Crystal  Symmetry  lab value  Theory  Remark  net magnetization [μB per atom]
AlCrFe2O6  #33  -  r2SCAN+U  -  0.00
N2Re  #14  -  DFT (r2SCAN)  -  0.00
Mo3N4  #51  -  DFT (r2SCAN)  -  0.00
LiZn2FeS4  Pmc21  -  DFT (r2SCAN)  -  0.00
AlCu3Ga4N4V12  #1  -  DFT (r2SCAN)  -  0.00
Pt3RhO5  P42/mmc  -  DFT (r2SCAN)  -  0.00
BiFeO3  #7  BiFeO3 (perovskite): saturation moment per atom 0.01 μB (in a saturating field, 5 K, weak ferromagnetism of canted antiferromagnet, epitaxial film, SQUID magnetometry)  r2SCAN+U  -  0.00
Ta3Ni2Ga  C2/m  -  DFT (r2SCAN)  the magnetic order is undecided  0.06
Ti4Cu9Zn3  Pm-3m  -  DFT (r2SCAN)  -  0.00
Sr3C3I2  Cmcm  -  r2SCAN+rVV10  -  0.00
AgAuCs2  #141  -  DFT (r2SCAN)  -  0.00
Ba2MoO4  #62  -  DFT (r2SCAN)  -  0.00
MgO5V4  #12  -  r2SCAN+U  -  0.00
FeKO2  #61  -  DFT (r2SCAN)  -  0.00
B5C2  #62  -  DFT (r2SCAN)  -  0.00
Ga2Te4Zn  #121  -  r2SCAN+rVV10  -  0.00